* Sr5TeSe4 (space group I4/m): r2SCAN+rVV10 centroid of the Sr-projected phonon DOS 114 1/cm, centroid of the Te-projected phonon DOS 102 1/cm, centroid of the Se-projected phonon DOS 118 1/cm
* PbCuP2O7 (space group P2_1/c): r2SCAN centroid of the Pb-projected phonon DOS 69 1/cm, centroid of the Cu-projected phonon DOS 200 1/cm, centroid of the P-projected phonon DOS 630 1/cm, centroid of the O-projected phonon DOS 507 1/cm
* TaVO4 (space group P2/c): r2SCAN+U centroid of the Ta-projected phonon DOS 175 1/cm, centroid of the V-projected phonon DOS 287 1/cm, centroid of the O-projected phonon DOS 463 1/cm
* CaCrTi(PO4)3 (space group R3c): r2SCAN+U centroid of the Ca-projected phonon DOS 192 1/cm, centroid of the Cr-projected phonon DOS 325 1/cm, centroid of the Ti-projected phonon DOS 334 1/cm, centroid of the P-projected phonon DOS 650 1/cm, centroid of the O-projected phonon DOS 510 1/cm
* rubidium beryllium fluoroborate (space group R32): r2SCAN centroid of the Rb-projected phonon DOS 79 1/cm, centroid of the Be-projected phonon DOS 704 1/cm, centroid of the B-projected phonon DOS 938 1/cm, centroid of the O-projected phonon DOS 571 1/cm, centroid of the F-projected phonon DOS 276 1/cm
* Ca7NiIr2O12 (space group R32): r2SCAN+U centroid of the Ca-projected phonon DOS 211 1/cm, centroid of the Ni-projected phonon DOS 157 1/cm, centroid of the Ir-projected phonon DOS 196 1/cm, centroid of the O-projected phonon DOS 383 1/cm
* CuRu2O6 (space group P4_2/mnm): r2SCAN centroid of the Cu-projected phonon DOS 213 1/cm, centroid of the Ru-projected phonon DOS 252 1/cm, centroid of the O-projected phonon DOS 441 1/cm
* AgScSeS (space group Cm): r2SCAN centroid of the Ag-projected phonon DOS 62 1/cm, centroid of the Sc-projected phonon DOS 195 1/cm, centroid of the Se-projected phonon DOS 141 1/cm, centroid of the S-projected phonon DOS 226 1/cm
* orthorhombic caesium calcium iodide: r2SCAN+rVV10 centroid of the Cs-projected phonon DOS 47 1/cm, centroid of the Ca-projected phonon DOS 163 1/cm, centroid of the I-projected phonon DOS 62 1/cm
* Sr6AlIr2O12 (space group C2/m): r2SCAN average phonon frequency ⟨ω⟩ 299 1/cm, Debye temperature from the mean phonon frequency 573 K, width of the widest forbidden frequency range between phonon bands 21 1/cm, zero-point energy 55.6 meV per atom, constant-volume specific heat capacity at 298 K 0.381 J/g·K
* MgHf2O5 (space group Cmcm): r2SCAN centroid of the Mg-projected phonon DOS 304 1/cm, centroid of the Hf-projected phonon DOS 170 1/cm, centroid of the O-projected phonon DOS 450 1/cm
* LaTi3O7 (space group P2_1/m): r2SCAN+U centroid of the La-projected phonon DOS 115 1/cm, centroid of the Ti-projected phonon DOS 301 1/cm, centroid of the O-projected phonon DOS 416 1/cm